1. TbScSb in No. 129: r2SCAN+rVV10 (remark: 4f moments left out) log moment slope with log volume 2.14, hydrostatic bulk modulus 76.5 GPa
2. Ca5Zn2Sb in No. 140: r2SCAN meta-GGA log moment slope with log volume 0.29, hydrostatic bulk modulus 32.8 GPa